First-principles data

- anti-Ruddlesden-Popper Ba4Sb2O in I4/mmm, #139: r2SCAN+rVV10 shifted to the HSE06 gap n(E ⊥ c) at 589 nm 3.29, refractive index along the c axis at 589 nm 3.68
- Mg6Bi2PN in Fm-3m, #225: r2SCAN shifted to the HSE06 gap + spin-orbit coupling linear absorption coefficient (direct transitions, 589 nm) 27 per μm, photovoltaic efficiency limit of a 0.5 μm film from direct optical transitions 18.6 %
- La3CuO2Se3 in Pnma, #62: r²SCAN ΔE(VB1–VB2) 0.07 eV
- MgNi2P in Cmcm, #63: r²SCAN ΔE_f -0.54 eV per atom
- Fr2Te5 in C2/m, #12: r2SCAN+rVV10 electron eff. mass (17° off the (100) normal) 0.12 mₑ, conduction-band effective mass at 17° from the c axis 1.9 mₑ, effective electron mass in the b direction 4.1 mₑ
- Na2ZnPH in P21/m, #11: r²SCAN EFG V_zz (Zn) 3.97 ×10²¹ V/m², (V_xx − V_yy)/V_zz at the Zn site 0.23, unsigned quadrupole coupling constant (QCC) of Zn 11.7 MHz, maximum zinc nuclear quadrupole resonance (NQR) frequency 3.48 MHz, EFG V_zz (P) -1.94 ×10²¹ V/m², (V_xx − V_yy)/V_zz at the P site 0.31
- Ca3La3Pt4 in Amm2, #38: r²SCAN total DOS at the Fermi energy calculated with SOC 0.74 per eV per atom, atomization energy per atom with SOC 4.80 eV per atom
- Y2H2TeSe in P-3m1, #164: r²SCAN energy above hull (E_hull) 39 meV atom⁻¹, E_coh 4.41 eV per atom, calculated density 5.88 g/cm³, ΔH_f (incl. SOC) -1.458 eV per atom
- Hf2AgZn3 in Fmmm: r²SCAN ω_p 4.69 eV, rms band velocity at the Fermi level 4.57 ×10⁵ m/s, bulk resistivity × electron mean free path 10.9 ×10⁻¹⁶ Ω m², lowest plasma frequency ω_p 3.25 eV, maximum Drude plasma frequency 6.53 eV, electrical resistivity times electron mean free path (ρ·λ) for transport along the best axis 5.90 ×10⁻¹⁶ Ω m²
- BaMg2Cu in Cmcm, #63: r²SCAN ε_2 at 0.5 eV excluding the intraband (Drude) term 70, ε_2 at 0.75 eV excluding the intraband (Drude) term 46, ε_2 at 1 eV excluding the intraband (Drude) term 30, ε_2 at 1.25 eV excluding the intraband (Drude) term 22, ε_2 at 1.5 eV excluding the intraband (Drude) term 16, ε_2 at 2 eV excluding the intraband (Drude) term 18
- NiAuSe2 in R-3m: r²SCAN ε_1 at 633 nm 8.3, imaginary dielectric function ε_2(633 nm) 9.4
- YScAu2Ga2 in P-3m1: r²SCAN calculated energy band gap 0.00 eV